Simulation summary

[rev-vdW-DF2] NbCl₅ on Si-terminated NbSi₂(101̄2) with 16.9 Nb atoms per nm² preadsorbed, 1.53 nm² cell (remark: the surface itself rearranges; the layer rearranges into a lower form than its reference; an adsorbed state may be short-lived; it may split as it lands; the layer is metastable): net charge of the adsorbed species by Bader analysis = -2.11 e, ΔΦ_ads = 0.58 eV, highest harmonic vibrational frequency of the adsorbate = 312 cm-1
[DFT (PBEsol)] hydroxylated monoclinic HfO₂(1̄11) slab carrying 2.3 bridging and 2.3 terminal OH groups per square nanometer, band of the O-H stretch of hydrogen-bonded OH bonded to two Hf (the highest in wavenumber of 3 such; one mode per cell) at the reacting site after the step O-H* + TiCl4 → O-TiCl3* + HCl, 1.3 nm² cell (remark: not checked against measurements; the product may have lower forms): surface-normal component of the infrared intensity per cell = 45 km/mol
[r2SCAN+rVV10] antiparallel bilayer of Bi2Te3 in AbCaB CbAcB stacking, sites lettered from the bottom, anions in capitals: interlayer spacing d (between the facing atomic planes) = 3.094 Å, rigid-layer shear mode frequency = 10.4 cm-1, layer-breathing mode (LBM) frequency for rigid layers = 17.1 cm-1
[r2SCAN meta-GGA] arsenic vacancy near the Al₂O₃/In₀.₅Ga₀.₅As(110) interface, 0.6 Å into the In0.5Ga0.5As from interface 1, the upper (110) face of In0.5Ga0.5As against Al2O3, at a site bonded to 1 Al + 2 Ga + 1 In (remark: one site in one model; the same calculation in HSE06 missed its lab check): effective Hubbard correlation energy U of the defect at charge +2 = -0.29 eV, effective Hubbard correlation energy U of the defect at charge +1 = 0.88 eV